First-principles data

compound & case & method & remark & result \\
\hline
the transition state of the gas-phase silylation Al(C2H5)3 + SiH4 → Al(C2H5)2(SiH3) + C2H6 & singlet path & ωB97X-D3(BJ) & - & modulus of the imaginary frequency ω‡ 1369 cm^-1; r_Al–H (extra reactant–reactant bond) 1.66 angstrom; bond order (Mayer) of the additional Al···H bonding interaction between the reactants 0.28; total Hirshfeld charge of the reactant 1 fragment 0.03 e \\
the transition state of the gas-phase protolysis PtCl2(CO)2 + HCOOH → Pt(HCOO)Cl(CO)2 + HCl & singlet path & ωB97X-D3(BJ) & - & modulus of the imaginary frequency ω‡ 62 cm^-1; total Hirshfeld charge of the reactant 1 fragment -0.05 e \\
TS of the ligand exchange NiCl$_{2}$(g) + Si$_{2}$H$_{6}$(g) → NiHCl(g) + SiH$_{3}$SiH$_{2}$Cl(g) & triplet pathway & ωB97X-D3(BJ) & - & modulus of the imaginary frequency ω‡ 244 cm^-1; Ni–Si bond length for the shorter additional bond between the two reactants 2.69 angstrom; Ni-Si Mayer bond index for the shorter of the additional bonds between the reactant fragments 0.26; length of the longer additional bond between the reactants (Ni-Si) 2.76 angstrom; Ni–Si Mayer bond order (longer extra bond linking the reactants) 0.23; r_Ni–H (extra reactant–reactant bond) 1.85 angstrom \\
gas-phase addition TS for MoO$_{2}$Cl$_{2}$ + HCl → MoO(OH)Cl$_{3}$ & singlet-state reaction & ωB97X-D3(BJ) & - & modulus of the imaginary frequency ω‡ 918 cm^-1; total Hirshfeld charge of the reactant 1 fragment 0.17 e \\
transition state of the gas-phase reaction Ru(C2H5)Cp(CO)2 + cyclo[NHSiH2NHSiH2] → Ru(NHSiH2NHSiH2CH2CH3)Cp(CO)2 & singlet path; second reactant: a molecular model of a silazane ring of two Si; surface modeled: silicon nitride & ωB97X-D3(BJ) & - & modulus of the imaginary frequency ω‡ 185 cm^-1; r_Ru–Si (extra reactant–reactant bond) 2.94 angstrom; bond order (Mayer) of the additional Ru···Si bonding interaction between the reactants 0.14; total Hirshfeld charge of the reactant 1 fragment 0.27 e \\
the transition state of the gas-phase oxidative addition CuCl + HCl → CuHCl2 & triplet path & ωB97X-D3(BJ) & - & modulus of the imaginary frequency ω‡ 695 cm^-1; total Hirshfeld charge of the reactant 1 fragment 0.13 e; fragment spin population of reactant 1 1.49 \\
TS of the silylation TiBr$_{4}$(g) + Si$_{2}$Cl$_{6}$(g) → Ti(SiCl$_{3}$)Br$_{3}$(g) + SiBrCl$_{3}$(g) & singlet-state reaction & ωB97X-D3(BJ) & - & modulus of the imaginary frequency ω‡ 109 cm^-1; r_Ti–Si (extra reactant–reactant bond) 3.08 angstrom; bond order (Mayer) of the additional Ti···Si bonding interaction between the reactants 0.18; r_Ti–Cl (extra reactant–reactant bond) 2.57 angstrom; bond order (Mayer) of the additional Ti···Cl bonding interaction between the reactants 0.45; total Hirshfeld charge of the reactant 1 fragment 0.00 e \\
the transition state of the gas-phase reaction Ru(EtCp)(dmpd) + Si(NH2)4 → Ru(NHSi(NH2)3)(EtCp) + Hdmpd & singlet path; second reactant: a molecular model of an amino group; surface modeled: silicon nitride; Hdmpd: 2,4-dimethyl-1,3-pentadiene, dmpd: 2,4-dimethylpentadienyl & ωB97X-D3(BJ) & - & modulus of the imaginary frequency ω‡ 1351 cm^-1; total Hirshfeld charge of the reactant 1 fragment 0.09 e \\
TS for the gas-phase reaction of Si(CH$_{3}$)$_{3}$(OCH$_{3}$) with Si(O)(OSiH$_{3}$)$_{3}$ to give Si(CH$_{2}$)(CH$_{3}$)$_{2}$(OCH$_{3}$) and Si(OH)(OSiH$_{3}$)$_{3}$ & doublet path; second reactant: a molecular model of a non-bridging oxygen, which is an Si-O radical; surface modeled: silica & ωB97X-D3(BJ) & - & modulus of the imaginary frequency ω‡ 428 cm^-1; total Hirshfeld charge of the reactant 1 fragment 0.17 e; fragment spin population of reactant 1 0.28 \\
transition state of the gas-phase reaction Si(CH3)3(N(CH3)2) + SiF(OSiH3)3 → SiF(CH3)3 + Si(OSiH3)3(N(CH3)2) & singlet path; second reactant: a molecular model of a fluoride; surface modeled: silica & ωB97X-D3(BJ) & - & modulus of the imaginary frequency ω‡ 106 cm^-1; total Hirshfeld charge of the reactant 1 fragment 0.17 e \\
gas-phase transition state leading from PtCl2(CO)2 and SiH2Cl2 to the oxidative-addition product Pt(SiH2Cl)Cl3(CO)2 & singlet-state reaction & ωB97X-D3(BJ) & - & modulus of the imaginary frequency ω‡ 142 cm^-1; total Hirshfeld charge of the reactant 1 fragment 0.10 e \\
transition state of the gas-phase protolysis CoCp(CO)2 + HI → CoI(CO)2 + CpH & singlet-state reaction & ωB97X-D3(BJ) & - & modulus of the imaginary frequency ω‡ 576 cm^-1; r_Co–H (extra reactant–reactant bond) 1.86 angstrom; bond order (Mayer) of the additional Co···H bonding interaction between the reactants 0.16; total Hirshfeld charge of the reactant 1 fragment 0.48 e \\
TS of the ligand exchange MoO$_{2}$I$_{2}$(g) + SiH(CH$_{3}$)$_{3}$(g) → MoH(O)$_{2}$I(g) + SiI(CH$_{3}$)$_{3}$(g) & singlet-state reaction & ωB97X-D3(BJ) & - & modulus of the imaginary frequency ω‡ 154 cm^-1; r_Mo–Si (extra reactant–reactant bond) 3.31 angstrom; bond order (Mayer) of the additional Mo···Si bonding interaction between the reactants 0.16; total Hirshfeld charge of the reactant 1 fragment -0.16 e \\
transition state of the gas-phase abstraction TiCpCl3 + CH3 → TiCpCl2 + CH3Cl & S = 1/2 pathway & ωB97X-D3(BJ) & - & modulus of the imaginary frequency ω‡ 696 cm^-1; r_Ti–C (extra reactant–reactant bond) 3.96 angstrom; bond order (Mayer) of the additional Ti···C bonding interaction between the reactants 0.17; total Hirshfeld charge of the reactant 1 fragment -0.07 e; fragment spin population of reactant 1 0.38 \\
transition state for the gas-phase abstraction reaction SnCl$_{2}$ + SiH$_{3}$ → SnCl + SiH$_{3}$Cl & S = 1/2 pathway & ωB97X-D3(BJ) & - & modulus of the imaginary frequency ω‡ 199 cm^-1; r_Sn–Si (extra reactant–reactant bond) 2.81 angstrom; bond order (Mayer) of the additional Sn···Si bonding interaction between the reactants 0.55; total Hirshfeld charge of the reactant 1 fragment -0.04 e; fragment spin population of reactant 1 0.66 \\
the transition state of the gas-phase ligand exchange SiBr4 + AlH3 → SiHBr3 + AlH2Br & singlet path, step 1 of 2 & ωB97X-D3(BJ) & - & modulus of the imaginary frequency ω‡ 185 cm^-1; total Hirshfeld charge of the reactant 1 fragment 0.15 e \\
TS of the silylation In(CH$_{3}$)$_{3}$(g) + SiH$_{4}$(g) → In(SiH$_{3}$)(CH$_{3}$)$_{2}$(g) + CH$_{4}$(g) & singlet-state reaction & ωB97X-D3(BJ) & - & modulus of the imaginary frequency ω‡ 1502 cm^-1; r_In–H (extra reactant–reactant bond) 1.87 angstrom; bond order (Mayer) of the additional In···H bonding interaction between the reactants 0.19; total Hirshfeld charge of the reactant 1 fragment 0.08 e \\
transition state of the gas-phase reaction Hf(CH3O)(MeCp)2(CH3) + Si(NH2)4 → Hf(MeCp)2(CH3)(NH2) + Si(NH2)3(OCH3) & singlet path, step 1 of 2; second reactant: a molecular model of an amino group; surface modeled: silicon nitride & ωB97X-D3(BJ) & - & modulus of the imaginary frequency ω‡ 91 cm^-1; total Hirshfeld charge of the reactant 1 fragment -0.05 e \\
transition state of the gas-phase oxidative addition Ir(MeCp) + H2O → IrH(MeCp)(OH) & singlet-state reaction & ωB97X-D3(BJ) & - & modulus of the imaginary frequency ω‡ 1148 cm^-1; total Hirshfeld charge of the reactant 1 fragment 0.01 e \\
first-order saddle point on the gas-phase protolysis pathway from SiCl(CH$_{3}$)$_{3}$ + N$_{2}$H$_{4}$ to Si(CH$_{3}$)$_{3}$(NHNH$_{2}$) + HCl & singlet-state reaction & ωB97X-D3(BJ) & - & modulus of the imaginary frequency ω‡ 93 cm^-1; total Hirshfeld charge of the reactant 1 fragment -0.29 e \\
transition state of the gas-phase protolysis IrCp(CO)2 + HCl → IrCl(CO)2 + CpH & singlet-state reaction & ωB97X-D3(BJ) & - & modulus of the imaginary frequency ω‡ 1290 cm^-1; total Hirshfeld charge of the reactant 1 fragment 0.40 e \\
gas-phase insertion TS for SiF$_{4}$ + SiCl$_{2}$ → SiCl$_{2}$FSiF$_{3}$ & singlet-state reaction & ωB97X-D3(BJ) & - & modulus of the imaginary frequency ω‡ 193 cm^-1; total Hirshfeld charge of the reactant 1 fragment -0.14 e \\
TS(TiI4 + Si2Cl6 → Ti(SiCl3)I3 + SiCl3I, gas-phase silylation) & singlet-state reaction & ωB97X-D3(BJ) & - & modulus of the imaginary frequency ω‡ 104 cm^-1; r_Ti–Cl (extra reactant–reactant bond) 2.58 angstrom; bond order (Mayer) of the additional Ti···Cl bonding interaction between the reactants 0.43; r_Ti–Si (extra reactant–reactant bond) 3.11 angstrom; bond order (Mayer) of the additional Ti···Si bonding interaction between the reactants 0.18; total Hirshfeld charge of the reactant 1 fragment 0.05 e \\
the transition state of the gas-phase reaction CoCp(CO)2 + Si(NH2)4 → Co(NHSi(NH2)3)(CO)2 + CpH & triplet path; second reactant: a molecular model of an amino group; surface modeled: silicon nitride & ωB97X-D3(BJ) & another of the model's groups binds in the highest saddle, which may lie too low & modulus of the imaginary frequency ω‡ 995 cm^-1; r_Co–N (extra reactant–reactant bond) 2.35 angstrom; bond order (Mayer) of the additional Co···N bonding interaction between the reactants 0.24; total Hirshfeld charge of the reactant 1 fragment -0.01 e; fragment spin population of reactant 1 1.87 \\